Simulation summary

PtB [P-3m1] by r2SCAN meta-GGA => K_0 212 GPa
triclinic Nb3O5V [P-1] by r2SCAN+U => theoretical lowest direct bandgap 1.15 eV
BePO2N [Cm] by r2SCAN meta-GGA => total magnetic moment per atom 0.0 μB per atom
monoclinic MnO4Pt [P2_1/c], double counting: following, bands: pbesol, kelvin: 600, wavelength: 633 by PBEsol+DMFT at 600 K with no U on the anions => paramagnetic-phase gap from DMFT optics 1.1 eV, 633 nm optical reflectivity within DMFT 31 %, DMFT absorption coefficient at 633 nm 12.4 per μm, photon energy at α = 5 × 10⁴ cm⁻¹ for an insulator in DMFT 1.5 eV, solar absorptance α_s of the 200 nm insulating film (DMFT) 62 %
cubic ordered Ba0.5Sr0.5O [Fd-3m], gap: G0W0 by derived from HSE06, and from the Bethe-Salpeter equation (on r2SCAN's bands, from G0W0's gap), with any spin-orbit correction => spin-orbit-corrected transition energy of the lowest dipole-allowed exciton 3.96 eV
tetragonal Al7Ti [P4/mmm] by r2SCAN meta-GGA => density 3.10 g/cc, signed distance to the hull of all other phases (positive above) 52 meV/atom, atomisation energy per atom 3.90 eV atom⁻¹, N(E_F) 0.56 per eV per atom
tetragonal O5PdZn4 [P4_2/mmc] by r2SCAN meta-GGA => density 6.21 g/cc, signed distance to the hull of all other phases (positive above) 31 meV/atom, atomisation energy per atom 3.81 eV atom⁻¹
BeS3 [I-43m] by HSE06 hybrid DFT => cell volume per atom 21 Å3/atom